Calculated properties

Within r2SCAN+U, Ni3TeO6 (R3, no. 146) is found to have a % change in a per 1% change in cell volume of 0.30 and a relative change in cell parameter c (%) for a relative volume change of 1% of 0.40.